Simulation summary

| compound | case | functional | remark | initial-state mean Bader charge of the surface strontium atoms that go on to bond 2 added Cl [e] | mean Bader charge of surface Sr bonded to 2 added Cl, after modification [e] | mean d(Sr–O) of intact back bonds, pre-modification, surface Sr receiving 2 added Cl [Å] | post-modification average Sr–O back-bond distance (unbroken bonds) at surface Sr sites with 2 added Cl [Å] |
|---|---|---|---|---|---|---|---|
| SrO-terminated tetragonal SrTiO3(001), initially bare, with 2.5 O per nm² each replaced by 2 Cl | 1.21 nm² cell | r2SCAN+rVV10 | a rebuilt layer, which a real surface needn't reach | 1.61 | 1.62 | 2.662 | 2.669 |